Ge<sub>6</sub>Si<sub>6</sub>AsS<sub>26</sub> (space group P1) by r²SCANh => ΔH<sub>f</sub> -0.52 eV atom⁻¹